Calculated properties

formula & case & theory & remark & O K-edge absorption onset shift relative to the same atom without the defect [eV] & O K-edge XAS centroid shift vs. the same atom in the defect-free structure [eV] \\
\hline
amorphous form of InGaZnO4 & O atom (of a hydroxyl; neighbours Zn at 1.94 Å (which has 4 O), In at 2.15 Å (5 O), In at 2.30 Å (5 O); H at 1.016 Å; 1.02 Å from the defect) at interstitial H (charge +1; as a hydroxyl; nearest metals In at 2.5 Å, Ga at 2.5 Å, Zn at 2.5 Å, In at 2.5 Å and In at 3.0 Å) & LAK with a full core hole on r2SCAN geometries & such values missed their lab check; a learned potential made the glass & 1.99 & 0.94 \\